Simulation summary

r2SCAN on r2SCAN+rVV10 geometries predicts that a surface W atom (bonded to H and 10 W, and to Br of the adsorbate; 0.1 Å above the adsorbate-free surface's top heavy atom) beside reacted HBr (split into Br (on W) and H (on W)) on clean W(110) surface (coverage 0.88 per nm²) (remark: other products may be lower) has a Bader charge on W in the ground state of 0.24 e and a W Bader charge (core-hole state, incl. hole charge) of -0.33 e.